Calculated properties

## orthorhombic TlZrTe3 (Pmmn, no. 59)
r2SCAN+rVV10 results
solar absorptance αs (flat surface): 54 %
quasi-static Q_LSPR (−ε1/ε2) at 633 nm: 0.00
R(633 nm): 38 %

## hexagonal Li5Hg3 (P6_3/mcm, no. 193)
r²SCAN results
solar absorptance αs (flat surface): 17 %
quasi-static Q_LSPR (−ε1/ε2) at 633 nm: 2.24
R(633 nm): 84 %
visible light transmission (VLT) at 10 nm film thickness: 39 %
difference in reflectivity between polarization directions at a wavelength of 633 nm: 4 points
intermediate-to-maximum principal plasma frequency ratio: 0.75

## hexagonal ThAl2 (P6_3/mmc, no. 194)
r²SCAN results
solar absorptance αs (flat surface): 29 %
quasi-static Q_LSPR (−ε1/ε2) at 250 nm: 0.40
R(250 nm): 47 %
difference in reflectivity between polarization directions at a wavelength of 250 nm: 5 points

## rhombohedral Th6SiP7 (R3, no. 146)
r²SCAN results
solar absorptance αs (flat surface): 55 %
quasi-static Q_LSPR (−ε1/ε2) at 633 nm: 0.00
R(633 nm): 45 %
visible light transmission (VLT) at 10 nm film thickness: 28 %
difference in reflectivity between polarization directions at a wavelength of 633 nm: 3 points
intermediate-to-maximum principal plasma frequency ratio: 1